ordered W0.75Mo0.25O2 (Cm, #8) was studied in AM05, where its density of states within about 0.4 eV of the Fermi level equals 0.211 states/eV per atom.

Within DFT-PBEsol, a neutral Zn-on-Cu antisite defect (5-fold site) in La3Cu4Zn7 (C2/m, #12) (28-atom host supercell) (remark: doubtful: it relaxed to a cell whose proportions differ from the given one's by over 8%) is found to have a density of states within about 0.4 eV of the Fermi level of 0.541 states/eV per atom.

Within DFT (LDA), Au substituting for Mg (site 2 of 3) in Mg6LaCu2 (P4/mmm) (1 in 24) is found to have a density of states within about 0.4 eV of the Fermi level of 0.551 states/eV per atom.

Within DFT-PBEsol, La5Ru2 (P-1, #2) is found to have a density of states within about 0.4 eV of the Fermi level of 0.994 states/eV per atom.

Within rev-vdW-DF2, Pt incorporated on the Si sublattice in FeB-type TiSi (sublattice concentration 1/16) is found to have a density of states within about 0.4 eV of the Fermi level of 0.532 states/eV per atom.

Within DFT-PBEsol, MnFe9Co2 (P4/mmm) is found to have a density of states within about 0.4 eV of the Fermi level of 0.966 states/eV per atom, a spin polarisation near the Fermi level of 18.91 % and a largest spin moment on one atom of 2.540 μB.

W incorporated on the Ti sublattice in TiNb2Ga4 (I4/mmm, #139) (sublattice concentration 1/4) was studied in DFT-PBEsol, where its density of states within about 0.4 eV of the Fermi level equals 0.472 states/eV per atom.

Ca2Ni4InSb3 (P-4m2) was studied in DFT-r2SCAN, where its density of states within about 0.4 eV of the Fermi level equals 0.531 states/eV per atom.

Ti2Ta2Ru3Cu (R3m) was studied in rev-vdW-DF2, where its density of states within about 0.4 eV of the Fermi level equals 0.774 states/eV per atom.

Hf7Ta (Im-3m, #229) was studied in HISS, where its density of states within about 0.4 eV of the Fermi level equals 1.421 states/eV per atom and its highest zone-centre vibration of the computed cell equals 129.9 cm⁻¹.

InBPAs (Pmm2, #25) was studied in DFT-PBEsol, where its density of states within about 0.4 eV of the Fermi level equals 0.140 states/eV per atom.

Pd incorporated on the Pt sublattice (next to 4 Co and 8 Fe) in Fe4CoPt3 (C2/m, #12) (sublattice concentration 1/12) was studied in DFT-PBEsol, where its density of states within about 0.4 eV of the Fermi level equals 0.936 states/eV per atom, its spin polarisation near the Fermi level equals -33.05 %, its net spin moment of the cell equals 54.5 μB and its largest spin moment on one atom equals 2.812 μB.

Y incorporated on the Ca sublattice in CaScNi2Al4 (Amm2, #38) (sublattice concentration 1/4) was studied in HSE12, where its density of states within about 0.4 eV of the Fermi level equals 0.345 states/eV per atom.

Within HISS, Ta on a lattice site in α-Bi (sublattice concentration 1/32) (remark: doubtful) is found to have a density of states within about 0.4 eV of the Fermi level of 0.295 states/eV per atom.

Within DFT-r2SCAN, a neutral F interstitial in RbLiHgF6 (P312) (27-atom cell) is found to have a density of states within about 0.4 eV of the Fermi level of 0.408 states/eV per atom.

Within r²SCAN+D3(BJ)-ATM, Sc substituting for Y in CaYRh4Ge4 (P4/mmm) (1 in 4) is found to have a density of states within about 0.4 eV of the Fermi level of 0.404 states/eV per atom.